With DFT (PBE), we obtain for a V_As[0] center in AlAs (54 atoms/cell) a mean outward relaxation of the nearest neighbours around the defect of -0.196 Å and a largest atomic shift in the host crystal of 0.196 Å. Calculations on MgHgS2 in R3m with PET-OMat-S (machine-learned potential) yield a formation energy of -0.76 eV atom⁻¹.